Simulation summary

Calculations on the elementary step MoOBr4* + * → MoBr4* + O* on Mo3Si(110) with Si termination with harmonic transition-state theory on rev-vdW-DF2 (remark: this method missed its lab check on barriers) yield a decadic logarithm of the forward rate coefficient in s⁻¹ at 200 °C of 7.7, a decadic logarithm of the forward rate coefficient in s⁻¹ at 300 °C of 8.6, a decadic logarithm of the forward rate coefficient in s⁻¹ at 400 °C of 9.2, a log10 of the site-normalized backward rate constant in s⁻¹ at unit coverages, 300 °C of 6.3 and a log10 of the reaction probability per gas-surface collision at 300 °C of 0.0. With scalar-relativistic CCSD(T), we obtain for an isolated pair of neutral Fe and Se atoms (lowest electronic state found, relative to the separate atoms) (remark: not checked against measurements) an interaction energy ΔE_int at 1.6 Å of 3.370 eV, an interaction energy ΔE_int at 1.8 Å of -0.986 eV and an interaction energy ΔE_int at 2 Å of -2.346 eV. Calculations on Ti on Si's site next to a vacancy of N in beta-Si3N4 (space group P63/m) (charge -2, spin 1/2, on the N site with 3 Si at a mean 1.74 Å, about Cs symmetry, nucleus: Si with 4 N at 1.68 to 1.75 Å, 3.29 Å from the atom with the most spin) with HSE06 (remark: the isotropic part lacks core polarization) yield a weakest principal silicon-29 hyperfine coupling of -24.4 MHz, a median-magnitude eigenvalue of A(²⁹Si) of -24.7 MHz and a ²⁹Si A-tensor eigenvalue of greatest magnitude of -29.3 MHz. Calculations on GaNiZr (space group P-62m, hexagonal) with r2SCAN (remark: not checked against measurements; the lattice has imaginary phonons at 295 K in one or more functionals) yield a contribution of open sheets to the total Fermi surface area of 100 %. Calculations on Si–Si scission by H2O(l) at SiH2-Si in a Si(100) cluster model (edge site, H-terminated Si10 cage) (pure water, 3 explicit water molecules added, direct reaction, no adduct formed) with ωB97M-V/SMD//B3LYP-D4 (remark: this method missed its lab check; rough, as its top isn't a saddle) yield an overall free-energy barrier ΔG‡ (25 °C, largest climb from the reactants or any earlier minimum) of 121.6 kJ/mol and a decadic logarithm of the Eyring–Polanyi rate per bond in s⁻¹ at 25 °C in neat water of -8.5. Calculations on the H2SO4-aided aqueous reaction of water with the SiO2 model cluster Si(OH)3-OSi(OH)3 that breaks the Si–O bond (3 additional explicit water molecules, 1 M preassociated etchant, alternative associative pathway, not the lowest path found) with PBE0-D3(BJ)/SMD//B3LYP-D4 (remark: this method missed its lab check) yield an overall free-energy barrier ΔG‡ (25 °C, largest climb from the reactants or any earlier minimum) of 78.8 kJ/mol. Calculations on atomic H adsorbed on Si0.5Ge0.5(100)-(2×1), with one H on each dimer atom (surface concentration 0.82E14 cm-2) with ωB97M-V//r2SCAN+rVV10 (remark: not checked against measurements; one random arrangement of the alloy; a bond of the surface opens) yield an adsorption energy, defined as E(adsorbate/surface) − E(surface) − E(free adsorbate) of -1.50 eV and a binding energy relative to ½ H2 (negative = more stable than ½ H2) of 0.85 eV. Calculations on cerium-doped Hf0.25Zr0.75O2, monoclinic P21/c polymorph, 3.12% cation-site doping (zero stress, one Zr24Hf7CeO64 special quasirandom structure (SQS)) with PBEsol (remark: not checked against measurements) yield an energy relative to the polar orthorhombic Pca2_1 phase of -48.1 meV per formula unit. With r2SCAN+rVV10, we obtain for layered hexagonal AlN (layers constrained to be planar) co-doped with 2.08% Be on the cation sublattice and 2.08% O on the anion sublattice (zero stress, one Al47BeN47O special quasirandom structure (SQS)) (remark: not checked against measurements) an energy relative to the wurtzite phase of 219.9 meV per formula unit. With r2SCAN ΔSCF, we obtain for an O atom (neighbours In at 2.13 Å (which has 6 O), In at 2.18 Å (3 O), In at 2.22 Å (5 O), In at 2.32 Å (5 O); 2.04 Å from the defect) at an O vacancy holding one H (charge -1; as H on metal; the missing O was bonded to 3 In and 1 Zn; nearest metals In at 1.8 Å, In at 2.0 Å, Zn at 2.1 Å, In at 3.2 Å and In at 3.4 Å) in a-InZnO (In:Zn = 2:1) (remark: not checked against measurements; a learned potential made the glass; it may ionize in a larger cell; metals trap two of the electrons, and in HSE06 such forms are almost never as stable as charge +1; includes a lasting rearrangement of the glass; without the cell's charged background, about 0.2 eV higher per unit of positive charge) an O 1s BE shift vs. mean O BE of the defect-free film of -0.26 eV. With DD-PBE0 on HSE06 geometries, we obtain for the magnesium-hydrogen pair (Mg_Hf–H_i) in m-hafnium dioxide (charge 0, spin 1/2, about C1 symmetry, nucleus: O with 1 H at 1.69 Å, 2 Hf at 2.06 to 2.10 Å and 1 Mg at 2.11 Å, 2.7 Å from the atom with the most spin) (remark: this charge is never the stable one) an a_iso(¹⁷O) of -8.06 MHz, an anisotropic ¹⁷O hyperfine coupling constant b (A∥ = a + 2b) of -6.18 MHz, a ¹⁷O CQ of 1.16 MHz and a Voronoi atomic spin population ρ of 0.035 electrons. With rev-vdW-DF2, we obtain for Ta3 cluster on H-terminated Si(111) (one H per top Si atom) (lowest-energy motif found, surface reactions not excluded) (remark: the same calculation in r2SCAN+rVV10 missed its lab check; it reacts with the surface, and a lower structure may well be missing) a cluster binding energy per atom vs. separated adatoms on the surface (positive = bound) of 1.51 eV, a formation energy per atom with respect to bulk metal of 2.02 eV and a per-atom atomisation energy of the adsorbed cluster into gas-phase atoms, leaving the clean slab of 6.24 eV.